Simulation summary

We ran LAK on r²SCAN geometries on an In atom (with a share of the trapped electrons; neighbours O at 2.11, 2.12, 2.26 and 2.41 Å; nearest metal Ga at 2.64 Å; 4.52 Å from the defect) at interstitial H (charge -1; as a hydroxyl; nearest metals Ga at 2.4 Å, Zn at 2.6 Å, In at 2.8 Å, Ga at 3.1 Å and Zn at 3.3 Å) in a-InGaZnO4 (remark: such values missed their lab check, which had only other elements; a learned potential made the glass; metals trap two of the electrons, and in HSE06 such forms are almost never as stable as charge +1; includes a lasting rearrangement of the glass) and found that its quadrupole coupling C_Q of ¹¹⁵In is -309 MHz and its field-gradient asymmetry η is 0.64.